Computed values

## NV⁻ in diamond (ε = (−1.5, +1.5, 0)%, [¹³C] = 3.55%)
r2SCAN broken-symmetry total energies results
singlet energy relative to the triplet: 0.25 eV

## VV⁰ in 3C-SiC with back Sn+Sn at (−0.35, −0.35, +0.5)% strain
r2SCAN energies of spin-polarised determinants results
singlet energy relative to the triplet: 0.18 eV

## NV⁻ in 3C-SiC with cap Ge+Ge and back C at (−2, −2, +0.5)% strain
r2SCAN with broken-symmetry determinants results
singlet energy relative to the triplet: 0.12 eV